First-principles data

At the r2SCAN level, wurtzite Al0.75Sc0.25N containing 4.17 at.% gadolinium relative to total cations (relaxed lattice parameters and positions (zero stress), one Al34Sc12Gd2N48 SQS, no configurational averaging) (remark: the same calculation in r2SCAN+rVV10 missed its lab check) shows an ε∞ (E ⊥ c) of 4.94 and a high-frequency dielectric constant parallel to the c axis of 5.11.
According to LDA, Ca/Si co-substituted wurtzite Al0.75Sc0.25N with cation-site fractions of 4.17% Ca and 4.17% Si (relaxed lattice parameters and positions (zero stress), one Al32Sc12Si2Ca2N48 SQS, no configurational averaging) (remark: the same calculation in r2SCAN+rVV10 missed its lab check) has an ε∞ (E ⊥ c) of 5.23 and a high-frequency dielectric constant parallel to the c axis of 5.47.
According to LDA, Mg/Hf co-substituted wurtzite AlN with cation-site fractions of 8.33% Mg and 8.33% Hf ((0001) epitaxial film, -1% biaxial strain, alloy modeled by one Al40Mg4Hf4N48 SQS) (remark: the same calculation in r2SCAN+rVV10 missed its lab check) has an ε∞ (E ⊥ c) of 4.79 and a high-frequency dielectric constant parallel to the c axis of 5.09.
At the HSE06 level, Ca/Hf co-substituted wurtzite AlN with cation-site fractions of 8.33% Ca and 8.33% Hf (relaxed lattice parameters and positions (zero stress), one Al40Ca4Hf4N48 SQS, no configurational averaging) (remark: the same calculation in r2SCAN+rVV10 missed its lab check) shows an ε∞ (E ⊥ c) of 4.46 and a high-frequency dielectric constant parallel to the c axis of 4.67.
At the LDA level, Li/Hf co-substituted wurtzite AlN with cation-site fractions of 12.5% Li and 25% Hf (relaxed lattice parameters and positions (zero stress), one Al30Hf12Li6N48 SQS, no configurational averaging) (remark: the same calculation in r2SCAN+rVV10 missed its lab check) shows an ε∞ (E ⊥ c) of 5.45 and a high-frequency dielectric constant parallel to the c axis of 5.88.
According to r2SCAN, wurtzite AlN with B on 25% of the cation sites, with the dopants filling whole columns along c (stress-free, Al36B12N48 cell) (remark: the same calculation in r2SCAN+rVV10 missed its lab check) has an ε∞ (E ⊥ c) of 4.37 and a high-frequency dielectric constant parallel to the c axis of 4.54.
At the PBEsol level, wurtzite GaN containing 41.7 at.% scandium relative to total cations ((0001) epitaxial film, -2% biaxial strain, alloy modeled by one Ga28Sc20N48 SQS) (remark: the same calculation in r2SCAN+rVV10 missed its lab check) shows an ε∞ (E ⊥ c) of 6.26 and a high-frequency dielectric constant parallel to the c axis of 6.48.
According to r2SCAN, wurtzite AlN containing 50 at.% scandium relative to total cations ((0001) epitaxial film, -2% biaxial strain, alloy modeled by one Al24Sc24N48 SQS) (remark: the same calculation in r2SCAN+rVV10 missed its lab check) has an ε∞ (E ⊥ c) of 5.26 and a high-frequency dielectric constant parallel to the c axis of 5.53.
At the LDA level, wurtzite-phase AlN (film orientation (0001), biaxial strain ε = -3%) (remark: the same calculation in r2SCAN+rVV10 missed its lab check) shows an ε∞ (E ⊥ c) of 4.38 and a high-frequency dielectric constant parallel to the c axis of 4.68.
According to r2SCAN+rVV10, Zn/Si co-substituted wurtzite Al0.75Sc0.25N with cation-site fractions of 8.33% Zn and 8.33% Si (relaxed lattice parameters and positions (zero stress), one Al28Sc12Si4Zn4N48 SQS, no configurational averaging) (remark: this method missed its lab check) has an ε∞ (E ⊥ c) of 4.96 and a high-frequency dielectric constant parallel to the c axis of 5.19.
At the PBEsol level, wurtzite GaN containing 4.17 at.% scandium relative to total cations (relaxed lattice parameters and positions (zero stress), one Ga46Sc2N48 SQS, no configurational averaging) (remark: the same calculation in r2SCAN+rVV10 missed its lab check) shows an ε∞ (E ⊥ c) of 5.90 and a high-frequency dielectric constant parallel to the c axis of 6.08.
According to r2SCAN, wurtzite AlN with In on 16.7% of the cation sites, with the dopants filling adjacent basal planes in turn (stress-free, Al40In8N48 cell) (remark: the same calculation in r2SCAN+rVV10 missed its lab check) has an ε∞ (E ⊥ c) of 4.57 and a high-frequency dielectric constant parallel to the c axis of 4.81.
According to LDA, wurtzite AlN with Sc on 20.8% of the cation sites (stress-free, one quasi-random Al38Sc10N48 cell) (remark: the same calculation in r2SCAN+rVV10 missed its lab check) has an ε∞ (E ⊥ c) of 5.03 and a high-frequency dielectric constant parallel to the c axis of 5.28.
At the r2SCAN level, Zn/Ta co-substituted wurtzite GaN with cation-site fractions of 8.33% Zn and 4.17% Ta (relaxed lattice parameters and positions (zero stress), one Ga42Zn4Ta2N48 SQS, no configurational averaging) (remark: the same calculation in r2SCAN+rVV10 missed its lab check) shows an ε∞ (E ⊥ c) of 5.58 and a high-frequency dielectric constant parallel to the c axis of 5.76.
At the HSE06 level, hexagonal wurtzite Al0.75Sc0.25N with a cation-site Zn fraction of 8.33% and an anion-site O fraction of 8.33% (relaxed lattice parameters and positions (zero stress), one Al32Sc12Zn4N44O4 SQS, no configurational averaging) (remark: the same calculation in r2SCAN+rVV10 missed its lab check) shows an ε∞ (E ⊥ c) of 4.57 and a high-frequency dielectric constant parallel to the c axis of 4.75.
According to PBEsol, wurtzite AlN with Zn on 8.33% of the cation sites and Ti on 8.33% of the cation sites ((0001) film at -2% biaxial strain, one quasi-random Al40Zn4Ti4N48 cell) (remark: the same calculation in r2SCAN+rVV10 missed its lab check) has an ε∞ (E ⊥ c) of 5.08 and a high-frequency dielectric constant parallel to the c axis of 5.59.
At the PBEsol level, wurtzite ZnO containing 25 at.% beryllium relative to total cations (relaxed lattice parameters and positions (zero stress), one Zn36Be12O48 SQS, no configurational averaging) (remark: the same calculation in r2SCAN+rVV10 missed its lab check) shows an ε∞ (E ⊥ c) of 4.31 and a high-frequency dielectric constant parallel to the c axis of 4.41.
At the LDA level, Mg/Ti co-substituted wurtzite AlN with cation-site fractions of 8.33% Mg and 8.33% Ti ((0001) epitaxial film, +3% biaxial strain, alloy modeled by one Al40Mg4Ti4N48 SQS) (remark: the same calculation in r2SCAN+rVV10 missed its lab check) shows an ε∞ (E ⊥ c) of 5.01 and a high-frequency dielectric constant parallel to the c axis of 5.40.
According to PBEsol, Zn/Ge co-substituted wurtzite AlN with cation-site fractions of 25% Zn and 25% Ge (relaxed lattice parameters and positions (zero stress), one Al24Zn12Ge12N48 SQS, no configurational averaging) (remark: the same calculation in r2SCAN+rVV10 missed its lab check) has an ε∞ (E ⊥ c) of 5.45 and a high-frequency dielectric constant parallel to the c axis of 5.69.
According to LDA, wurtzite GaN containing 33.3 at.% lutetium relative to total cations ((0001) epitaxial film, -3% biaxial strain, alloy modeled by one Ga32Lu16N48 SQS) (remark: the same calculation in r2SCAN+rVV10 missed its lab check) has an ε∞ (E ⊥ c) of 6.21 and a high-frequency dielectric constant parallel to the c axis of 6.37.
At the r2SCAN+rVV10 level, wurtzite GaN with Mg on 25% of the cation sites and Hf on 25% of the cation sites (stress-free, one quasi-random Ga24Mg12Hf12N48 cell) (remark: this method missed its lab check) shows an ε∞ (E ⊥ c) of 5.57 and a high-frequency dielectric constant parallel to the c axis of 5.79.
According to HSE06, Zn/Si co-substituted wurtzite GaN with cation-site fractions of 8.33% Zn and 8.33% Si (relaxed lattice parameters and positions (zero stress), one Ga40Zn4Si4N48 SQS, no configurational averaging) (remark: the same calculation in r2SCAN+rVV10 missed its lab check) has an ε∞ (E ⊥ c) of 5.04 and a high-frequency dielectric constant parallel to the c axis of 5.20.
At the r2SCAN level, wurtzite Al0.75Sc0.25N with Ca on 2.08% of the cation sites and Zr on 2.08% of the cation sites (stress-free, one quasi-random Al34Sc12ZrCaN48 cell) (remark: the same calculation in r2SCAN+rVV10 missed its lab check) shows an ε∞ (E ⊥ c) of 4.88 and a high-frequency dielectric constant parallel to the c axis of 5.09.
At the PBEsol level, Zn/Mo co-substituted wurtzite AlN with cation-site fractions of 12.5% Zn and 4.17% Mo (relaxed lattice parameters and positions (zero stress), one Al40Zn6Mo2N48 SQS, no configurational averaging) (remark: the same calculation in r2SCAN+rVV10 missed its lab check; the gap is narrow, which makes responses unsure) shows an ε∞ (E ⊥ c) of 5.53 and a high-frequency dielectric constant parallel to the c axis of 6.13.